DFT results

## MgZnO2 (Pmc21) with Ce on 3.12% of the Mg sites (6.6×10²⁰ cm⁻³), ordered alloy, periodic array of neutral dopants, at the undoped r2SCAN lattice, no spin-orbit coupling
TASK on r2SCAN geometries results
remark: not checked against measurements
ε̄_d(maj) − E_V of the Ce d level in the conduction band, majority spin: 6.87 eV
minimum energy of the spin-majority Ce d level in the CB, measured from the valence band maximum: 6.74 eV
maximum energy of the majority-spin Ce d-like conduction-band resonance above E_VBM: 7.04 eV
filling of the majority-spin cerium d level in the conduction band: 0.0 %
PDOS weight on Ce of the majority-spin Ce-d conduction-band level: 41 %